First-principles data

Within r2SCAN, CsCr₅Te₈ [C2/m] (under an applied pressure of 0.5 GPa) is found to have a volume of 27.8 Å³ per atom.
Ni₄Cd₃Al [I4/mmm] was studied in r2SCAN+rVV10, where its volume equals 13.8 Å³ per atom.